DFT results

* BeCO3 in No. 20: r²SCAN0 volume 7.3 Å³ per atom
* LiCrVO4 in No. 10: r²SCAN+U volume 9.0 Å³ per atom